First-principles data

[In(C₄H₅O₄)(OH)(H₂O)₄]⁺ in aqueous solution (octahedral, singlet, ligand bound by 1 carboxyl O, protonated at carboxyl O; ligand, in any protonation state: succinate) was studied in B3LYP-D4/C-PCM with no outer waters, where its O–H bond length for the most positively charged H equals 0.973 Å, its ZPE equals 540.8 kJ/mol and its coordination number of In equals 6.